Task: estimate the optB88-vdW result for the (001) face of In3Lu2N5 (Immm) (8.3 Å film) (remark: doubtful: it includes the strain energy of another functional's geometry).
Answer: E_surf 1.9 J m⁻²

Q: What does DFT (PBE) give for Ti2NBr (P-6m2)?
A: The elastic-constant Debye temperature T_D is 535.3 K.

Task: estimate the DFT (PBE) result for Sn2S3Se (Ima2).
Answer: mean atomic volume 25 A^3/atom

Q: What does DFT (PBE) give for substitutional platinum on the cobalt site (Pt_Co) in NiCoSi4 (R-3m) (1 in 4) (remark: doubtful: it includes the strain energy of another functional's geometry)?
A: The energy of substitution is 0.6 eV.

Task: estimate the DFT-LDA result for the (11-20) face of Al2GaNi2 (P3m1) (4.0 Å film) (remark: doubtful).
Answer: electronic density of states near the Fermi level (within about 0.2 eV) 0.691 states/eV per atom

Task: estimate the SevenNet-l3i5 (machine-learned potential) result for an atomically thin sheet of PbGe3SSe2Te.
Answer: formation enthalpy -0.2 eV per atom

Task: estimate the PBE+D3(BJ) result for neutral antisite germanium on the calcium sublattice (Ge_Ca) (site 2 of 2) in calcium orthogermanate (P2_1/c) (28-atom cell, from the pure elements) (remark: doubtful: it includes the strain energy of another functional's geometry).
Answer: formation energy 5.0 eV

Task: estimate the PET-OMat-S (machine-learned potential) result for the (11-20) face of GaIn2Sb3 (P3m1) (4.5 Å film).
Answer: E_surf 0.3 J m⁻²

Task: estimate the DFT (PBE) result for nickel monoaluminide (P2_13).
Answer: electronic density of states near the Fermi level (within about 0.2 eV) 0.312 states/eV per atom

Task: estimate the r2SCAN+rVV10 result for β-manganese pyrovanadate (C2/m) (remark: doubtful: it includes the strain energy of another functional's geometry).
Answer: formation enthalpy -2.5 eV per atom

Task: estimate the vdW-DF-C09 result for a neutral vacancy on the sulfur sublattice (V_S) (next to 3 Hg and 1 Mg) in ordered Mg0.5Hg0.5S (R3m) (28-atom cell, from the pure elements) (remark: doubtful: it includes the strain energy of another functional's geometry).
Answer: formation energy 2.3 eV

Task: estimate the AM05 result for the (11-20) face of theta-tantalum mononitride (8.9 Å film).
Answer: electronic density of states near the Fermi level (within about 0.2 eV) 0.518 states/eV per atom

Q: What does rSCAN give for gallium germanium telluride (R-3m)?
A: The calculated maximum bandgap in the neighbourhood of the Fermi energy is 0.516 eV and the calculated electronic gap between occupied and empty levels is 0.516 eV.

Q: What does DFT-LDA give for a (11-20)-cut slab of sodium yttrium fluoride (about 8 Å thick ({110} on the underlying cubic axes), with Sb for the outermost Y)?
A: The CBM depth below vacuum is 2.1 eV.

Q: What does DFT (PBEsol) give for the (11-20) face of TaTiC (P3m1) (10.7 Å film)?
A: The electron work function is 3.5 eV.

Task: estimate the DFT (PBE) result for the (010) face of GeSiN2O (Cm) (9.0 Å film).
Answer: mean distance to the closest neighbouring atom 1.699 Å, film thickness (nucleus to nucleus) 8.611 Å and min. internuclear distance 1.629 Å

Q: What does DFT (PBEsol) give for VMoN2 (P3m1)?
A: The cell length a is 2.782 Å and the lattice parameter c is 10.91 Å.

Task: estimate the PET-MAD-S 1.6 (machine-learned potential) result for a neutral vacancy on the lithium sublattice (V_Li) (site 2 of 2) in InLi3 (I4/mmm) (32-atom cell, Li-rich).
Answer: formation energy 1.0 eV

Task: estimate the DFT (PBEsol) result for the (11-20) face of ordered Ga0.5In0.5As0.5Sb0.5 (P3m1) (8.6 Å film).
Answer: CBM depth below vacuum 3.8 eV

Task: estimate the r2SCAN meta-GGA result for A15 triniobium aluminide (Pm-3n).
Answer: electronic density of states near the Fermi level (within about 0.4 eV) 1.179 states/eV per atom

Q: What does DFT (PBE) give for ordered CdIn0.5Ga1.5O4 (R-3m)?
A: The mean atomic volume is 12 A^3/atom.

Q: What does DFT (PBEsol) give for a (001) film of MnSe (about 8 Å thick, with Zn for the outermost Mn)?
A: The electron work function is 4.5 eV.

Task: estimate the DFT (PBEsol) result for costibite cobalt antimony sulfide (remark: doubtful).
Answer: electronic density of states near the Fermi level (within about 0.2 eV) 0.172 states/eV per atom

Task: estimate the DFT-LDA result for substitutional lead on the germanium site (Pb_Ge) (next to 4 Pd and 5 Pt) in PtPdGe (Cm) (1 in 9).
Answer: electronic density of states near the Fermi level (within about 0.4 eV) 0.224 states/eV per atom